Simulation summary

Compound  Space group  System  Method  Result
LaSc5Rh4  P4/mmm  neutral Sc-on-Rh antisite (site 2 of 2), 40-atom cell  r2SCAN meta-GGA  DOS within ~0.4 eV of EF 0.681 states/eV per atom
SrAuZn2Sn  I4mm  -  HSE06 hybrid DFT  DOS within ~0.4 eV of EF 0.301 states/eV per atom
MnRhCoZn  F-43m  (110) surface, 4.1 Å film  r2SCAN meta-GGA  magnetization M 1.65 μ_B/atom
Ga4N2PSb  Pmm2  neutral Ga-on-P antisite (Ga_P), vs. pure elements, 32 atoms/cell  r2SCAN meta-GGA  energy of formation 1.44 eV